First-principles data

Calculations on AgTe2Se3 in I4/mmm with r²SCAN+rVV10 yield a single-layer thickness (outermost atoms, center to center) of 5.57 Å, a layer strain upon isolation from the bulk of 0.4 %, a stacking period per layer in the parent crystal of 9.13 Å and a min. interlayer contact length of 3.66 Å.